Simulation summary

| compound | symmetry | method | remark | result | measured |
|---|---|---|---|---|---|
| NaLi5As2 | P4/nmm | r2SCAN | - | net magnetization 0.00 μB/atom | - |
| LiAg7 | Fm-3m | PBEsol, quasi-harmonic to first order | - | mean linear thermal expansivity at room temperature calculated with the PBEsol functional 18.1 ppm/K; average Grüneisen parameter at room temperature (PBEsol) 2.24 | - |
| HoPd2Pb | Fm-3m | a learned potential, at 300 K with vibrations, on a structure that the potential relaxed and DFT didn't | - | volume at room temperature from a machine-learned potential including vibrational effects 19.54 Å3/atom | - |
| RaAc2Te3S3 | Pmmn | r2SCAN+rVV10 | - | mean atomic volume 30.4 Å3/atom | - |
| LiSr2Mg3 | P63/mmc | r2SCAN | - | width of the photon-energy range with indefinite permittivity 0.00 eV; metric chroma (C*) 18; CIE 1976 lightness (L*) 91; CIELAB a* -3; b* (yellowness/blueness) 17; minimum plasma energy over polarizations 3.86 eV | - |
| Ra2LuSbO6 | Fm-3m | HSE06 | - | calculated E_gap 5.00 eV | - |
| BiSbAsF9 | C2 | r2SCAN | - | formation energy per atom -2.42 eV/atom | - |
| CsCuCd2Se3 | Ama2 | HSE06 | - | calculated E_gap 0.74 eV | - |
| CaGe2F6 | P21/c | r2SCAN+rVV10 | - | net magnetization 0.00 μB/atom | - |
| HfWAl | Imma | a learned potential, quasi-harmonic to first order, on a structure that the potential relaxed and DFT didn't | - | axial thermal expansivity (1/c)(dc/dT) at room temperature from an ML potential 7.5 ppm/K | - |
| K2IrTlH6 | Fm-3m | r2SCAN+rVV10 | - | mean refractive index change per unit pressure 59.46 10⁻³ per GPa; stress-optical constant C_max 52.76 per TPa; highest AO figure of merit for longitudinal acoustic waves 262.51 10⁻¹⁵ s³/kg; largest Brillouin scattering figure of merit n⁷p²/ρv 5984 10⁻⁹ m² s/kg | - |
| AgPt2Se3 | P-3m1 | r2SCAN+rVV10 | - | largest principal effective mass of holes 1.04 m₀; splitting between the top two valence bands at the VBM 0.54 eV; minimum interband spacing to the next-higher band over near-edge electron states 1.24 eV; minimum splitting between the top two valence bands near the VBM 0.19 eV; mean effective mass m* of the heavier charge carrier 0.85 m₀; e–h directional contrast 2.0 | - |
| Bi(CO3)F | Fdd2 | HSE06, of the electrons alone, at long wavelengths | - | optical birefringence 0.211; refractive index n 1.496 | - |
| Rb2PtH2I2 | Pmm2 | HSE06 | - | calculated E_gap 3.06 eV | - |
| SrICl3 | R3m | HSE06 | - | calculated minimum direct band gap 2.69 eV | - |
| KCO2(NO3) | P1 | r2SCAN | - | energy above the convex hull of competing phases 28 meV atom⁻¹ | - |
| NbSCl | P-3m1 | vdW-DF-cx | - | mean atomic volume 19.2 Å3/atom | - |
| CuSiSe2I | Pmn21 | r2SCAN+D4 | - | mass density 4.89 g/cm3 | - |
| Cs2Hf(BO3)2 | R-3m | r2SCAN+rVV10 | - | mass density 5.57 g/cm3; energy above the convex hull of competing phases -13 meV atom⁻¹; crystal binding energy relative to isolated atoms 6.31 eV/atom | - |
| AlTeI | P63mc | r2SCAN | - | ε_∞ (r2SCAN) 5.29 | - |
| LiTl2YCl6 | Fm-3m | r2SCAN | without LO-TO splitting | highest phonon wavenumber at q = 0 (without LO–TO splitting) 302 cm-1 | - |
| HfNi4As2 | P42/mnm | r2SCAN+rVV10 | - | spin polarization of the current (negative for minority spin) 0.0 %; RMS Fermi velocity v_F,rms 2.57 10⁵ m/s; minimum directional plasma frequency 3.11 eV; ρλ product 12.2 10⁻¹⁶ Ω m²; ρ × λ (best axis) 9.3 10⁻¹⁶ Ω m²; highest ρλ among the transport axes 14.5 10⁻¹⁶ Ω m² | - |
| ZnCN2 | I-4m2 | r2SCAN | - | high-frequency dielectric constant ε_∞ 3.48; frequency of the softest optical mode at the Brillouin-zone center 178 cm-1; highest Γ-point phonon frequency including LO–TO splitting 2263 cm-1 | - |
| AgHCO3 | P-1 | r2SCAN+D4, averaged at 300 K | - | mean hole effective mass m_h* 1.92 m₀ | - |
| CuAs2Cl | R3m | DD-r2SCANH with spin-orbit coupling | - | calculated E_gap 1.31 eV | - |
| monoclinic Ga2Se3 | - | r2SCAN+rVV10 | - | calculated E_gap 1.63 eV | band gap = 2.04 eV (β, 77 K, indirect, electroabsorption) |
| trigonal Ti2C | R-3m | PBEsol | - | ρ_ph(300 K) along the most conductive axis 20.18 micro-ohm cm; electrical resistivity anisotropy ratio (max/min) 1.92; ρ_ph(77 K) from Ziman's resistivity formula 1.80 micro-ohm cm; temperature coefficient of the phonon-limited resistivity at room temperature 0.44 % per K; Drude scattering time τ at room temperature 15.1 fs; PBEsol plasma energy 3.67 eV | - |
| FrLaO2 | I-42d | r2SCAN | - | formation energy per atom -2.65 eV/atom | - |
| TlNbWO6 | Imma | r2SCAN | - | mass density 6.89 g/cm3; energy above the convex hull of competing phases 3 meV atom⁻¹; crystal binding energy relative to isolated atoms 6.07 eV/atom | - |
| C14 MoBe2 | P63/mmc | r2SCAN | - | photon-energy span of the optically clear window above the lowest-lying plasmon mode 0.00 eV; width of the photon-energy range with indefinite permittivity 0.00 eV; CIE 1976 lightness (L*) 81; minimum plasma energy over polarizations 3.38 eV | - |
| K3TlF4 | R3m | r2SCAN | - | ε_∞ (r2SCAN) 2.46 | - |
| Li2LaSe2I | P-3m1 | a learned potential, at 300 K with vibrations, on a structure that the potential relaxed and DFT didn't | - | volume at room temperature from a machine-learned potential including vibrational effects 26.31 Å3/atom | - |